Simulation summary

r2SCAN+rVV10 gives CaLaAsTe (P4/mmm) a total magnetic moment per atom of 0.00 μB/atom.
r2SCAN gives the (11-22) hexagonal zirconium(II) oxide surface a surface energy of 1.77 J/m².
r2SCAN predicts that Sr3Lu2Si3O12 (Ia-3d) has a G of 71 GPa and a Young's modulus E of 179 GPa.
r2SCAN gives lanthanum zinc tin nitride (La6ZnSnN2) (Fm-3m) a G of 44 GPa and a Young's modulus E of 110 GPa.